Simulation summary

According to r2SCAN, Al2CaSe2S2 (Cccm) (T/K = 600) has a κ-weighted median phonon group velocity for transport along the least conductive direction of 1.7 km/s and a median τ of heat-carrying phonons along the direction of lowest κ of 2.0 ps.
At the r2SCAN level, CaSbAsO6 (P-31c) (T/K = 300) shows a κ-weighted median phonon group velocity for transport along the least conductive direction of 1.9 km/s and a median τ of heat-carrying phonons along the direction of lowest κ of 15 ps.